{"compound": "Ag₂S₂O₇", "space_group": "P-1, no. 2", "system": "(001) surface, outermost layer O, subsurface Ag", "method": "r2SCAN", "outward relaxation of surface O atoms relative to the slab center [Å]": -0.02}
{"compound": "Sr2RhRuO6", "space_group": "R-3", "system": "(10-11) surface, ending in half a plane of Rh over O", "method": "r2SCAN", "outward relaxation of surface Rh atoms relative to the slab center [Å]": -0.74}
{"compound": "double perovskite Ca₂AlTaO₆", "system": "(10-1) surface, outermost layer 2 O, subsurface O", "method": "r2SCAN", "outward relaxation of surface O atoms relative to the slab center [Å]": -0.23}
{"compound": "ZrTa₂C₃", "space_group": "Immm, no. 71", "system": "(001) surface, outermost layer a half layer of ZrC, subsurface TaC", "method": "r2SCAN", "outward relaxation of surface Zr atoms relative to the slab center [Å]": -0.16, "outward relaxation of surface C atoms relative to the slab center [Å]": -0.20}
{"compound": "MnAlGe", "space_group": "Pnma, no. 62", "system": "(013) surface, outermost layer MnAlGe, subsurface MnAlGe", "method": "r2SCAN", "outward relaxation of surface Al atoms relative to the slab center [Å]": 0.13, "outward relaxation of surface Mn atoms relative to the slab center [Å]": -0.01}
{"compound": "ScAu₄", "space_group": "I4/m, no. 87", "system": "(101) surface, outermost layer Au, subsurface Au and Sc", "method": "r2SCAN", "outward relaxation of surface Au atoms relative to the slab center [Å]": -0.08}
{"compound": "PdSe2", "space_group": "C2/c", "system": "(001) surface, ending in Se over Pd", "method": "r2SCAN", "outward relaxation of surface Se atoms relative to the slab center [Å]": 0.12}
{"compound": "InAsO₄·H₂O", "space_group": "P-1, no. 2", "system": "(010) surface, outermost layer H (out of OH), subsurface O, H, O (out of OH) and In", "method": "r2SCAN", "outward relaxation of surface H atoms relative to the slab center [Å]": -0.41}
{"compound": "La₃Ga", "space_group": "Pm-3m, no. 221", "system": "(100) surface, outermost layer a half layer of La, subsurface LaGa", "method": "r2SCAN", "outward relaxation of surface La atoms relative to the slab center [Å]": -0.45}
{"compound": "DyCu₄Ag", "space_group": "F-43m, no. 216", "system": "(110) surface, outermost layer a half layer of Cu, subsurface DyCu₂Ag", "method": "r2SCAN", "outward relaxation of surface Cu atoms relative to the slab center [Å]": -0.18}
{"compound": "delafossite CuScO₂", "space_group": "R-3m, no. 166", "system": "(01-15) surface, outermost layer a half layer of ScO₂, subsurface Cu", "method": "r2SCAN", "outward relaxation of surface Sc atoms relative to the slab center [Å]": -0.21}
{"compound": "BaTaSe₃", "space_group": "P6₃/mmc, no. 194", "system": "(11-20) surface, outermost layer Se, subsurface BaTaSe", "method": "r²SCAN+rVV10", "outward relaxation of surface Se atoms relative to the slab center [Å]": -0.04}